First-principles data

ωB97X-D3(BJ) predicts that gaseous AuF⁻ (doublet, anion of: gold monofluoride) has a Au-F distance of 2.110 Å.